{"formula": "CrNbP", "sg": "P-62m, no. 189", "xc": "DFT (r2SCAN)", "near-Fermi-level density of states (DOS, window half-width ≈ 0.2 eV) [states/eV per atom]": 0.720, "highest spin magnetic moment among all atomic sites [μ_B]": 0.000}
{"formula": "Ga2IrBa", "sg": "P6_3/mmc, no. 194", "case": "(10-10) surface, 11.1 Å slab", "xc": "r²SCAN+D3(BJ)-ATM+SOC", "near-Fermi-level density of states (DOS, window half-width ≈ 0.2 eV) [states/eV per atom]": 0.681}
{"formula": "Co2La3Si2N3", "sg": "I4/mmm, no. 139", "xc": "hybrid DFT (HSE06)", "near-Fermi-level density of states (DOS, window half-width ≈ 0.2 eV) [states/eV per atom]": 0.222}
{"formula": "GaInHf4N2", "sg": "P-6m2, no. 187", "xc": "hybrid DFT (HSE06)", "near-Fermi-level density of states (DOS, window half-width ≈ 0.2 eV) [states/eV per atom]": 0.256}